DFT results

amorphous InGaZnO4 of low density (5.24 g/cm³), In atom (bonded to 4 O; to 5 O without the defect; 2.39 Å from the defect) at an O vacancy (charge +2; the missing O was bonded to 2 In and 2 Zn; nearest metals In at 2.4 Å, Zn at 2.4 Å, Zn at 2.5 Å, In at 2.7 Å and Ga at 3.4 Å) / LAK on r2SCAN geometries (remark: such values missed their lab check, which had only other elements; a learned potential made the glass) / C_Q(¹¹⁵In): -250 MHz